First-principles data

Within r²SCAN, BaLa₂O₄ [Fd-3m] (spin polarisation off) is found to have a shear modulus of 28 GPa and a Young's modulus of 76 GPa. Within PBE, Cs₂GdI₆Li [Fm-3m] is found to have a volume of 44.8 Å³/atom. AsCrSe [P2₁3] was studied in PBE, where its largest atomic moment equals 2.80 μB, its magnetisation equals 0.61 T and its lead of parallel spins over the best other order equals 72 meV per magnetic atom. F₃HgTl [R3c] was studied in r²SCAN with spin-orbit coupling, where its valley splitting of the valence edge in r2SCAN equals 0.000 meV. Within r²SCAN, elpasolite Cs₂F₆NaY [Fm-3m] is found to have an energy of formation of -3.60 eV/atom. LiN₃Si₂ [Cc] was studied in PBE, where its net moment equals 0.00 μB/atom. FeCl2 [Pnnm] was studied in r²SCAN+U, where its largest atomic moment equals 3.61 μB, its magnetisation equals 0.00 T and its lead of parallel spins over the best other order equals -30 meV per magnetic atom. Experiment gives FeCl2 (phase not stated) a saturation magnetisation of 0.758 T (single crystal, along c, 1.3 K, field-induced saturation of a metamagnet). Experiment gives FeCl2 (rhombohedral, R-3m) an ordered moment of 4.5 μB (for Fe, neutron diffraction). Within r²SCAN, MoGa2 [Fddd] is found to have an energy of formation of -0.10 eV/atom. CsK2RhF6 [R3m] was studied in r²SCAN, where its density equals 3.92 g/cm³ and its cohesive energy equals 3.94 eV/atom. NaNi2SbO6 [R3] was studied in PBE, where its volume equals 10.8 Å³/atom. S₂Sn [Fd-3m] was studied in HSE06, where its computed band gap equals 2.07 eV. Experimentally, S2Sn (P-3m1) has a band gap of 2.21 eV (single crystal, grown by chemical vapor transport). Cl₃NiTl [R-3m] was studied in r²SCAN+rVV10, where its computed band gap equals 2.23 eV. Within r²SCAN, CuF₄Li [P2₁2₁2] is found to have a largest atomic moment of 1.16 μB, a magnetisation of 0.00 T and a lead of parallel spins over the best other order of -84 meV per magnetic atom. Mg2CrRuO6 [R3] was studied in r²SCAN, where its energy of formation equals -2.20 eV/atom. Ti8N [P-3m1] was studied in PBE, where its energy of formation equals -0.41 eV/atom. CoO₅Sr₄ [Cmcm] was studied in r²SCAN, where its net moment equals 0.00 μB/atom. Within r²SCAN+rVV10, Re₂Se₃Te [P-1] is found to have a volume of 22.2 Å³/atom. Within r²SCAN+U, Cl₃LiMn [P6₃22] is found to have a volume of 19.9 Å³/atom. Mn2CrF6 [C2/m] was studied in r²SCAN+U, where its density equals 3.98 g/cm³ and its energy above competing phases equals 59 meV/atom. Within r²SCAN, Pd2Sb [P21/m] (no spin) is found to have a shear modulus of 32 GPa and a Young's modulus of 90 GPa. STl [Pna2₁] was studied in r²SCAN, where its computed band gap equals 1.34 eV. In the lab, STl (I4/mcm) shows a band gap of 0.9 eV. F₆MnPd [I4/m] was studied in r²SCAN+U, where its density equals 3.98 g/cm³ and its energy above competing phases equals 24 meV/atom. Within PBE, Co₂CrNbSb₂ [I-42d] is found to have a volume of 17.3 Å³/atom. F₄Rb₂RuS [P4/mmm] was studied in HSE06+D3, where its largest atomic moment equals 1.05 μB, its magnetisation equals 0.13 T and its lead of parallel spins over the best other order equals 27 meV per magnetic atom.